DFT results

With TASK, we obtain for a V_As–F complex near the Al$_{2}$O$_{3}$/cation-terminated In$_{0.5}$Ga$_{0.5}$As(001) interface (7.9 Å into the In0.5Ga0.5As from interface 1, the upper cation-terminated (001) face of In0.5Ga0.5As against Al2O3) (remark: one site in one model; shallow levels aren't counted) a stable charge with the Fermi level at the VBM of In0.5Ga0.5As of 2 e and a stable charge with the Fermi level at the CBM of In0.5Ga0.5As of 0.00 e.